DFT results

## GeSiSe3(210) slab (P21/c)
r²SCAN+D4 results
remark: perhaps lowered by a distortion
surface energy: 0.20 J/m2

## Mo2CCl2(0001) slab (P-3m1)
r²SCAN+rVV10 results
surface energy: 0.16 J/m2